the reaction Ru(cymene)(chd)* + O* → Ru(chd)* + cyclo[C(CH(CH3)2)CHCHC(CH3)(O)CHCH]* on Ru(10-11), chd: 1,3-cyclohexadiene, cymene: p-cymene by harmonic transition-state theory on RPBE//rev-vdW-DF2 (remark: the path may rise further; only an estimate, as no saddle converged) -> log10 of the forward rate constant in s⁻¹ at 200 °C, per site at unit coverages -0.8, log10 of the forward rate constant in s⁻¹ at 300 °C, per site at unit coverages 1.6, log10 of the forward rate constant in s⁻¹ at 400 °C, per site at unit coverages 3.3